r²SCAN ΔSCF on r²SCAN+rVV10 geometries run on silanol-terminated SiO2 (α-cristobalite, (101) face) with 4.9 single ≡Si–OH sites per nm², C atom (in C5H5MgO3; bonded to H and 2 C; C-C 1.34 to 1.47 Å) of the adsorbed product of the step O-Mg(C5H5)* + O3 → O-Mg(C5H5O3)* (earlier: MgCp2 binds at O-H and loses Cp as CpH), surface coverage 0.61 nm⁻² (remark: not checked against measurements; the product may have lower forms) finished: C 1s binding energy shift relative to C bonded to H, 2 C and Mg in gas-phase MgCp2 = -0.54 eV, C 1s initial-state shift with respect to C bound to H, 2 C and Mg in the gas-phase MgCp2 molecule = -0.07 eV, screening contribution to the C 1s CLS with respect to C bonded to H, 2 C and Mg in MgCp2(g) = -0.47 eV
PBEsol ΔSCF on r²SCAN+rVV10 geometries run on a-HfO2 (6.7 F/nm²), C atom (bonded to 3 H and Ga; C-Ga 1.94 Å) of intact adsorbed GaMe3, surface coverage 0.84 nm⁻² (remark: not checked against measurements; one small patch, and a learned potential made the glass; the surface is metastable, as it has a lower form) finished: C 1s core-level shift relative to C bonded to 3 H and Ga in gas-phase GaMe3 = -0.84 eV